Task: estimate the PBEsol result for Cd2TaN3 (space group C2/m) (+0.8% uniaxial strain along [100]).
Answer: cell volume per atom 12 Å³ per atom

Q: What does LDA+U give for rhombohedral CrGaF6 (space group R-3, rhombohedral)?
A: The average electron effective mass is 2.21 m0.

Task: estimate the PBEsol result for orthorhombic ScCoBC (space group Pmm2, orthorhombic).
Answer: ΔHf -0.4 eV/atom

Task: estimate the PBEsol+D3(BJ) result for triclinic C14H14Cl2ZnN2O (space group P-1, triclinic) (constrained to the C14H14Cl2HgN2O lattice) (remark: doubtful).
Answer: average electron effective mass 6.85 m0

Q: What does HSE06 give for cubic MnAuCoGe (space group F-43m, cubic) (constrained to the MnRhCoGe lattice)?
A: The compression modulus is 238 GPa.

Q: What does r2SCAN give for tetragonal CaCuO2 (space group P4/mmm, tetragonal)?
A: The lattice parameter along the a axis is 3.843 Å, the c-axis length is 3.170 Å, the density ρ is 4.809 g cm⁻³ and the mean distance to the closest neighbouring atom is 2.064 Å.
Experiment gives it a = 3.85, c = 3.16 Å (tetragonal).

Q: What does PBEsol give for MgHCl (space group P63/mmc) (+0.75% biaxial strain in the (11-20) plane)?
A: The cell volume per atom is 20 Å³ per atom.

Task: estimate the r2SCAN result for cubic TiTaFeCo (space group F-43m, cubic) (-3% (001) biaxial strain) (remark: doubtful).
Answer: cell volume per atom 13 Å³ per atom

Task: estimate the HSE03 result for tetragonal Y2TaNbPb2 (space group P-4m2, tetragonal).
Answer: softest optical mode frequency at q = 0 (negative if unstable) 62.20 1/cm

Q: What does rVV10 give for monoclinic C4H5N2O3P (space group P2_1/c, monoclinic) (external pressure of 4 GPa)?
A: The average electron effective mass is 2.12 m0.

Q: What does HSE06 give for tetragonal Rb3RhO4 (space group I4/mmm, tetragonal) (uniaxial ε_[100] = -3%, ε⊥ = 0)?
A: The net spin moment is 0.2 μ_B/atom.

Task: estimate the MACE-MPA-0 (machine-learned potential) result for monoclinic Ag2CoAu9 (space group C2/m, monoclinic).
Answer: Voigt–Reuss–Hill shear modulus 24.08 GPa, VRH-averaged elastic modulus E 67.85 GPa, Poisson's ratio (Hill) 0.409, polycrystalline longitudinal sound velocity 3.112 km s⁻¹, speed of sound (shear waves, polycrystal) 1.221 km s⁻¹ and θD from the mean sound velocity 158.6 K